Simulation summary

| compound | case | theory | metastable transition level above valence band (0/-1) [eV] | metastable transition level above valence band (-1/-2) [eV] | metastable transition level above valence band (-2/-3) [eV] | metastable transition level above valence band (-3/-4) [eV] |
|---|---|---|---|---|---|---|
| monoclinic HfO2 | Mg_Hf–Sn_Hf complex | r²SCAN | 0.80 | 0.36 | 4.27 | 3.85 |